Compound  Symmetry  Case  Functional  Remark  Result
La5NiTe2  Pbam  (100) surface, 12.1 Å film  r2SCAN meta-GGA  -  calculated band gap 0.00 eV
VPdAu  I4mm  (110) surface, 7.8 Å film  MVS  doubtful  net moment 0.28 μB per atom
ZnHg4S2Se3  F222  -  DFT (PBEsol)  doubtful: it relaxed to a cell whose proportions differ from the given one's by over 8%  volume 26.1 Å³ per atom
Ga3BN2P2  P3m1  neutral Ga-site vacancy (site 2 of 3), simulation box of 32 atoms  TASK  -  density of states within about 0.4 eV of the Fermi level 0.126 states/eV per atom
BaCa2Mg9  C2/m  Cd substituting for Mg (site 2 of 3), 1 in 27  DFT (PBEsol)  -  density of states within about 0.4 eV of the Fermi level 0.640 states/eV per atom
Ta2W3  P4/mmm  vanadium substituting for W (site 3 of 4), 1/24 substitution  r2SCAN meta-GGA  -  substitution energy 0.12 eV
Ti2WAl  P4/mmm  -  PBEsol+DMFT  -  largest lasting moment of a d shell in the paramagnet 0.034 μB; largest instantaneous moment of a d shell 1.611 μB
La9Ru4In5  I4/mmm  Zn substituting for In (8-fold site), 1/10 substitution  r2SCAN meta-GGA  -  lattice constant a 10.83 Å; lattice constant c 8.375 Å; mean distance from the doped site to its 8 nearest neighbours 3.385 Å; change in volume per atom -0.964 %
Ca2CdAsSb  Cmc2_1  -  PET-MAD-S 1.6 (machine-learned potential)  without LO-TO splitting  top optical phonon 225 cm⁻¹
Sr3Mg4Au4  Immm  neutral Sr-site vacancy (14-fold site), simulation box of 33 atoms  r²SCAN+SOC  -  density of states within about 0.4 eV of the Fermi level 0.431 states/eV per atom
Ti2Ag  I4/mmm  Cu substituting for Ag, 1/9 substitution  HSEsol  -  density of states within about 0.4 eV of the Fermi level 0.406 states/eV per atom
Y3Sb2S  P-3m1  Ge substituting for Sb, 1/8 substitution  DFT-LDA  -  density of states within about 0.4 eV of the Fermi level 0.273 states/eV per atom